First-principles data

Compound	Symmetry	Method	Work function φ [eV]
Zr2Nb4Fe7 (01-15) surface	R-3m	r²SCAN	3.87